When Mg2Zn3O5 (Cm) (-1.2% biaxial strain in the (001) plane) is calculated with PBEsol, the electron effective mass m* is 0.24 m0.
When Cs$_2$SiCl$_2$F$_4$ (I4/mmm) (+0.5% biaxial strain parallel to (110)) is calculated with PBEsol, the electron effective mass m* is 0.50 m0.